First-principles data

r2SCAN ΔSCF on r2SCAN+rVV10 geometries run on bare Ir(111), surface Ir atom (bonded to 9 Ir, and to In of the adsorbate; level with the adsorbate-free surface's top heavy atom; one of 3 alike) beside the adsorbed product of the step InMe3 → InMe2* + Me*, coverage 0.98 per nm² (remark: its lab check passed, but had no case like this; the product may have lower forms) finished: core-level Ir 4f7/2 binding energy (from the Fermi level, calibrated to one measured line) = 60.32 eV, core-level Ir 4f7/2 binding-energy shift (relative to the substrate's own line) = -0.49 eV, initial-state part of the Ir 4f7/2 shift (relative to the substrate's own line) = -0.51 eV, final-state (screening) part of the Ir 4f7/2 shift (relative to the substrate's own line) = 0.02 eV